Simulation summary

We ran r2SCAN+rVV10 with HSE06 band edges + a hydrogenic model with r2SCAN's band mass on Si on the Al site in Al2SbAs (P-4m2, tetragonal) (chemically ordered alloy) (remark: spin-orbit coupling matters here, and is left out; this method missed its lab check) and found that its E(0/+) - E_VBM is 1.31 eV and its E_CBM - E(0/+) is 0.02 eV.
We ran r2SCAN meta-GGA on an O atom (bonded to 2 Ga and 1 Zn; to 1 In, 2 Ga and 1 Zn without the defect; 2.68 Å from the defect) at an O vacancy (charge +2; the missing O was bonded to 1 In and 2 Ga; nearest metals Ga at 2.1 Å, Ga at 2.3 Å, In at 3.2 Å, In at 3.4 Å and Ga at 3.5 Å) in In-Ga-Zn oxide (amorphous, 1:2:1 metal atomic ratio) (remark: not checked against measurements; a learned potential made the glass; the structure isn't a minimum in HSE06; includes a lasting rearrangement of the glass; without the cell's charged background, about 0.2 eV higher per unit of positive charge; with the core hole its sign may differ) and found that its O 1s binding energy shift in the initial-state approximation, relative to the O mean in the pristine film is 0.41 eV and its initial-state oxygen 1s core-electron binding energy minus that of the same atom without the defect is 0.27 eV.
We ran DD-PBE0 on HSE06 geometries on Os on the Ti site in tetragonal strontium titanium oxide (charge +2, spin 1, about C1 symmetry, nucleus: O with 1 Os at 1.88 Å, 1 Ti at 2.12 Å and 2 Sr at 2.71 to 2.79 Å, 1.88 Å from the atom with the most spin, mean of 2 alike) (remark: some of the distortion may be the host's own; the sign means little, as η is near 1) and found that its CQ(¹⁷O) is -2.85 MHz.
When the band of the antisymmetric C-H stretch of CH3 bonded to C (one mode per cell) at the reacting site before the step Et* + H* → C2H6 (earlier: C2H6 dissociates at a bond to H) on bare molybdenum (110) substrate (1.1 nm² surface cell) is calculated with DFT (PBEsol) (remark: such values missed their lab check in r2SCAN+rVV10), the ω_harm is 3054 cm⁻¹.